* InGaZnO4 (indium gallium zinc oxide) (P2/m, #10), gallium vacancy defect (Vac_Ga), no cation disorder, net spin moment 0 μB in charge state -1 and 1 μB in charge state -2, charge state -1 being a metastable configuration: HISS (remark: one charge is never the lowest (negative U); the same atoms are lower as another defect; a lower electronic state was found; one charge would lose its carrier to a band; this method missed its lab check) transition level above valence band (-1/-2) -0.32 eV, transition level below conduction band (-1/-2) 4.36 eV
* free-standing puckered monolayer GeSe with two neighboring selenium vacancies in the same atomic plane: r²SCAN+rVV10 (remark: such values missed their lab check) transition level above valence band (+2/+1) -0.49 eV, transition level below conduction band (+2/+1) 2.10 eV, transition level relative to the vacuum level (+2/+1) -5.48 eV, transition level above valence band (-1/-2) 1.54 eV, transition level below conduction band (-1/-2) 0.07 eV, transition level relative to the vacuum level (-1/-2) -3.45 eV